{"formula": "gas-phase dissociative electron attachment e⁻ + SbMe2(NCO) → SbMe(NCO) + CH3⁻", "xc": "PBE0-D3(BJ)//ωB97X-D3(BJ)", "remark": "not checked against measurements", "thermochemical threshold energy at 0 K [eV]": 2.55}
{"formula": "HF adsorbed on single-layer WSe2 without a substrate", "case": "coverage 0.66 per nm², intact", "xc": "rev-vdW-DF2//r2SCAN+rVV10", "remark": "not checked against measurements", "adsorption energy (negative if bound) [eV]": -0.14}
{"formula": "Co(0001) under 1.5% of biaxial tension", "xc": "RPBE", "work function [eV]": 4.68}
{"formula": "amorphous In-Zn oxide (In:Zn = 1:2)", "case": "In atom (neighbours O at 2.07, 2.14, 2.16, 2.17 and 2.22 Å; nearest metal Zn at 2.86 Å; 2.66 Å from the defect) at interstitial H (charge +1; as a hydroxyl; nearest metals Zn at 2.4 Å, Zn at 2.6 Å, Zn at 2.6 Å, In at 2.7 Å and In at 2.8 Å)", "xc": "LAK ΔSCF on r2SCAN geometries", "remark": "not checked against measurements; a learned potential made the glass; without the cell's charged background, about 0.2 eV higher per unit of positive charge", "core-level In 3d binding-energy shift (relative to its element's mean in the defect-free film) [eV]": 0.47}